Computed values

* one Nb atom on free-standing monolayer 1H-MoTe2 with two Te vacancies, one in each face and as close as they can be, at the transition state for passing through: r2SCAN+rVV10 deformation energy of the sheet 3.07 eV
* single V atom on freestanding 1H-MoTe2 monolayer with one Te vacancy in the top Te layer, transition state for permeation through the layer: r2SCAN+rVV10 (remark: the top is a crossing of two electronic states) deformation energy of the sheet 0.99 eV